Calculated properties

1. zinc blende GaP, Cd_Ga-Cd_Ga, charge -1, spin 1/2, about C2v symmetry, nucleus: P with 4 Ga at 2.36 to 2.37 Å, 7.72 Å from the atom with the most spin, mean of 2 alike: HSE06 (remark: the isotropic part lacks core polarization) isotropic ³¹P hyperfine coupling constant 14.3 MHz, ³¹P anisotropic hyperfine coupling constant b (A∥ = a + 2b) 11.1 MHz